Simulation summary

stannite Cu2ZnGeS4 (I-42m), Pt at the Zn position, 1 in every 4 substituted; r²SCAN; unit-cell edge length a: 5.299 angstrom; length of lattice vector c: 10.57 angstrom; doped-site bond distance d_avg, averaged over the 4 nearest neighbours: 2.347 angstrom; per-atom volume change ΔV/V0: 0.166 %
(001) BaMgS2 surface (Pnma), d_slab = 13.8 Å; r²SCAN (remark: doubtful: the cell's symmetry or starting geometry may have kept it from a lower structure); calculated bandgap: 2.63 eV
KFeFCl2 (P4/mmm); HSE12 (remark: doubtful); calculated maximum gap around the Fermi energy: 5.076 eV
scheelite HfGeO4, Y at the Hf position, 1 in every 4 substituted; GGA-PBEsol; calculated maximum gap around the Fermi energy: 4.117 eV; calculated energy gap between occupied and unoccupied states: 0.000 eV